DFT results

| Formula | Symmetry | Functional | Remark | Formation energy per atom [eV/atom] |
|---|---|---|---|---|
| AlGa3PAs3 | Pm | GGA-PBEsol | - | -0.36 |
| trigonal Mo2TiSn2S10 | P-3m1, trigonal | DFT-LDA | doubtful: it includes the strain energy of another functional's geometry | -0.79 |